Simulation summary

[r2SCAN+rVV10] a free-standing (011) film of 8 cation layers cut from polar orthorhombic (Pca21) Hf0.5Zr0.5O2, polar axis c, Hf and Zr in alternate planes, bare (remark: not checked against measurements; includes the effect of the field from its faces' net charge; it may have no barrier to the lower form; only metastable): excess stress per face along the cell's 5.25 Å edge (positive if tensile) = -2.23 N/m, excess stress per face perpendicular to the cell's 5.25 Å edge (positive if tensile) = 1.83 N/m, magnitude of the shear excess stress per face along the cell's 5.25 Å edge = 2.27 N/m